Computed values

Task: estimate the r2SCAN meta-GGA result for Mg3Ru2RhSn3 (P-62m).
Answer: electronic density of states at the Fermi level N(EF) 0.48 per eV per atom

Task: estimate the r2SCAN meta-GGA result for Co₂Rh₂Ir₃ (C2/m).
Answer: ρλ product along the least favorable axis 15.3 ×10⁻¹⁶ Ω m²

Q: What does r2SCAN meta-GGA give for PdPtS₂ (Pmmm)?
A: The compression modulus is 125 GPa.

Q: What does r2SCAN meta-GGA give for Zr4CoZn3 (P4/mmm)?
A: The shear elastic modulus is 50.5 GPa, the tensile modulus is 133 GPa, the ν is 0.31, the ρ is 7.18 g cm⁻³, the B is 118 GPa and the elastic anisotropy (universal index) is 0.83.